DFT results

cerium iron germanide (CeFeGe3) (I4mm, no. 107), at 7.5 GPa / DFT (LDA) / volume 16.3 Å^3/atom